{"compound": "orthorhombic SrSn₄Se₅", "space_group": "Immm, No. 71", "system": "under uniaxial strain of -1% in the [010] direction", "method": "hybrid DFT (HSE06)", "calculated minimum direct band gap [eV]": 0.508}
{"compound": "hexagonal PtNi₅", "space_group": "P6̄m2, No. 187", "system": "(0001) biaxial strain, ε = +0.75%", "method": "hybrid DFT (HSE06)", "remark": "doubtful", "energy difference ΔE with respect to the unstrained lattice [meV per atom]": -0.976, "avg. in-plane stress (+ = tension) [GPa]": 2.744}